LaIrIn2 in Cmcm, No. 63, structure optimized with r2SCAN, axes chosen so that b > c > a by DFT-HSE06 → ρλ along the a axis at constant λ 19.9 ×10⁻¹⁶ Ω m², b-axis ρ₀λ figure of merit in the constant-mean-free-path approximation 21.8 ×10⁻¹⁶ Ω m², resistivity–mean free path product for transport along c, constant-λ approximation 16.3 ×10⁻¹⁶ Ω m², product of bulk resistivity and electron mean free path ρ_0λ (constant λ, conductivity averaged over directions) 19.1 ×10⁻¹⁶ Ω m²
step *Ir(acac)3 → *Ir(CH3C(O)CC(CH3)O)(acac)2 + *H on the (111) facet of iridium, acac: acetylacetonate by rev-vdW-DF2 → carbon-hydrogen distance in the activated complex (bond being broken) 1.54 Å, imaginary frequency of the transition state (magnitude, rigid slab) 846 1/cm, q_ads(TS), net Bader charge -0.50 e, ZPE(TS) − ZPE(reactant state) -0.17 eV
AuAl2 in Fm-3m, slip by [100] on (001), between atomic planes 1.50 Å apart by DFT-r2SCAN (remark: not checked against measurements) → γ_us (normal relaxation only) 1444 mJ/m², u_max/u_slip on the γ-line, with relaxation only perpendicular to the slip plane 0.29, theoretical shear strength from the maximum slope of the γ-surface slip path, with relaxation only perpendicular to the slip plane 13.25 GPa
the gas-phase ion-pair formation e⁻ + Co(CO)(NO)(PF3) → Co(CO)(NO)⁺ + PF3⁻ + e⁻ by PBE0-D3(BJ)//ωB97X-D3(BJ) (remark: not checked against measurements) → E_th (thermochemical, 0 K) 8.93 eV
Sn(tBu)(NMe2)3 adsorbed on bare Cu(111), molecular adsorption, coverage 0.67 nm⁻² by rev-vdW-DF2 (remark: the same calculation in r2SCAN+rVV10 missed its lab check; partly dissociated, with a bond stretched by over 18%; at best metastable, as a reacted form is lower in r2SCAN+rVV10) → E_ads (negative for stable adsorption) -1.53 eV
gas-phase reaction Ag(iPrCp) → Ag + iPrCp by a collision-limit estimate on ωB97M(2)//PBE0-D3(BJ) (remark: not checked against measurements) → log10 of the upper limit to the high-pressure-limit rate constant (s⁻¹) at 200 °C 0.8, log10 of the upper limit to the high-pressure-limit rate constant (s⁻¹) at 300 °C 3.6, log10 of the upper limit to the high-pressure-limit rate constant (s⁻¹) at 400 °C 5.5
one Ir atom on free-standing monolayer h-BN with a single B vacancy, at 6% biaxial tension, saddle-point geometry for through-sheet diffusion by r2SCAN+rVV10 → perpendicular distance from the mid-plane of the sheet 0.00 Å, Bader charge on the Ir atom 0.93 e, Hirshfeld spin population of Ir, N↑ − N↓ 0.00 Bohr magnetons, total magnetisation 0 Bohr magnetons, closest Ir–N distance 1.87 Å, energy cost of deforming the sheet 0.35 eV
clean C54 TiSi2(001) surface, surface Ti atom (bonded to H and 8 Si, and to C and Mg of the adsorbate; level with the adsorbate-free surface's top heavy atom) beside intact adsorbed MgCp2, surface coverage 0.64 nm⁻² by RPBE ΔSCF on r2SCAN+rVV10 geometries (remark: its lab check passed, but had no case like this; the thin slab distorts; the surface is metastable, as it has a lower form; partly dissociated, with a bond stretched by over 18%) → ΔBE(Ti 2p3/2) vs. the substrate peak 0.57 eV
AlH2I(ads) → AlHI(ads) + H(ads) on RhAl(110) with mixed Al/Rh termination by harmonic transition-state theory on optB88-vdW//rev-vdW-DF2 (remark: the same calculation in rev-vdW-DF2 missed its lab check on barriers; a bond is so stretched that an adsorbate may be little more than its pieces) → log10(k_1/s⁻¹), forward step, T = 200 °C 12.9, log10(k_1/s⁻¹), forward step, T = 300 °C 12.9, log10(k_1/s⁻¹), forward step, T = 400 °C 12.9, lg(k_rev/s⁻¹) at 300 °C, site-normalised, unit coverages 11.7
(001) face of silicon (2×1 structure, rest of the surface covered with H), band of the twist of SiH2 bonded to Cl and Ge (one mode per cell) at the reacting site after the step SiH2Cl2(g) → SiH2Cl* + Cl* (at the two atoms of one dimer (bare Si and bare Ge)), cell area 2.4 nm² by r2SCAN+rVV10 (remark: not checked against measurements; this method's intensities are noisy on Si and Ge, and weak ones by twofold or more; the product may have lower forms) → infrared intensity I_⊥ (per cell, field perpendicular to the surface plane) 0.0 km/mol
skutterudite-type NiSb3, structure optimized with r2SCAN by LAK → ρ₀ × λ, isotropic constant electron mean free path 17.1 ×10⁻¹⁶ Ω m²
Cu(P(CH3)3)Cp adsorbed on Al-terminated θ-CuAl2(001) by optB88-vdW//rev-vdW-DF2 (remark: the same calculation in rev-vdW-DF2 missed its lab check on binding energies) → harmonic Gibbs free energy of adsorption at 10 Pa and 200 °C -0.54 eV, harmonic Gibbs free energy of adsorption at 10 Pa and 300 °C -0.26 eV, harmonic Gibbs free energy of adsorption at 10 Pa and 400 °C 0.02 eV